Computed values

Formula; System; Functional; Remark; Result
adsorbate-free InAs(001)-β2(2×4); reaction GaCl3(g) → GaCl2* + Cl* (dissociative adsorption) at the two atoms of one dimer (bare As and bare As), at a top dimer, A_cell = 2.96 nm²; r2SCAN+rVV10; -; "zero-point correction to the activation barrier (from the adsorbed state) -0.02 eV; zero-point correction to the transition-state energy (relative to the separated reactants) 0.00 eV; zero-point correction to the adsorption energy before reaction 0.02 eV; zero-point correction to the reaction energy (from the separated reactants to the product) 0.00 eV"
amorphous Si2N2O with 1.7 NH2, 3.4 OH and 3.4 NH per nm²; etch step (*N)(*O)2SiF + H2O(g) → (*N)(*O)SiF(OH) + *OH (H2O breaking the Si-O back bond), at the Si that starts bonded to F at 1.59, O at 1.62, O at 1.62 and N at 1.70 Å, whose 1.62 Å bond breaks, 1.18 nm² cell; r2SCAN+rVV10; "one patch of a glass that a learned potential made; one site of one small amorphous model; the surface is metastable, as it has a lower form"; "zero-point correction to the activation barrier (from the adsorbed state) -0.11 eV; zero-point correction to the transition-state energy (relative to the separated reactants) 0.00 eV; zero-point correction to the adsorption energy before reaction 0.11 eV"